Computed values

Within r2SCAN, ZrLu$_2$O$_5$ [I$\bar{4}$m2, no. 119] (remark: without LO-TO splitting) is found to have a highest Γ-point phonon frequency of 667 1/cm.

Within r2SCAN+rVV10, Ta$_2$InS$_4$ [Pmm2, no. 25] is found to have a magnetic moment per atom of 0.00 μB/atom.